MoAlCl6 (#2) by r2SCAN+rVV10 => net spin moment 0.0 μB/atom
VOIBr6 (#2) by r2SCAN+D4 => net spin moment 0.0 μB/atom
Sn2PbBrF5 (#8) by r2SCAN+rVV10 => net spin moment 0.0 μB/atom
GaPtHf (#190) by DFT (r2SCAN) => net spin moment 0.0 μB/atom